We ran r2SCAN+rVV10 on an O atom (bonded to C and Ti; accepting an H bond from O; one of 4 alike) of intact adsorbed Ti(OEt)4 on hydroxylated α-Al$_2$O$_3$(0001) termination with 15.3 μ-OH/nm² (coverage 0.73 per nm²) and found that its internuclear distance of the oxygen-carbon bond is 1.42 angstrom, its internuclear distance of the oxygen-titanium bond is 1.84 angstrom, its acceptor···H separation in the H bond accepted from O–H is 1.84 angstrom and its perpendicular height above the outermost heavy atom of the adsorbate-free substrate is 2.2 angstrom.

We ran r2SCAN+rVV10 on an O atom (bonded to C; 2.7 Å above the adsorbate-free surface's top heavy atom; one of 2 alike) of intact adsorbed W(CO)6 on clean m-HfO$_2$($\bar{1}$11) (coverage 0.76 per nm²) and found that its internuclear distance of the oxygen-carbon bond is 1.15 angstrom.

We ran r2SCAN+rVV10 on an O atom (in C5H7CuO2; bonded to C and Cu; one of 2 alike) of the adsorbed product of the step O-H* + Cu(acac)2 → O-Cu(acac)* + Hacac on SiO$_2$(101) (α-cristobalite, single SiOH: 4.9 nm⁻²) (coverage 0.61 per nm²) (remark: the product may have lower forms) and found that its internuclear distance of the oxygen-carbon bond is 1.27 angstrom, its internuclear distance of the oxygen-copper bond is 1.85 angstrom and its perpendicular height above the outermost heavy atom of the adsorbate-free substrate is 2.5 angstrom.